Within HSE06-D3(BJ)//r2SCAN+rVV10, the reaction [C7H17NO2Si]H* + Ru(EtCp)2 → [C7H17NO2Si]Ru(EtCp)* + EtCpH (Ru(EtCp)2 = bis(ethylcyclopentadienyl)ruthenium) at a full inhibitor layer of (3-aminopropyl)triethoxysilane (bound by APTES + H* → SiC7H18NO2* + C2H6O; 0.7 per nm²) on methylated amorphous SiO2 with 2.8 × 10¹⁴ Si-CH3/cm² and 1.4 × 10¹⁴ OH/cm² (SiOCH model) (slab cell with a surface area of 1.45 nm²) (remark: not checked against measurements; an unconfirmed saddle; one patch of a glass that a learned potential made; the slab may have a lower form) is found to have an ETS relative to the separated reactants of 1.62 eV and an Ea from the adsorbed state of 2.54 eV.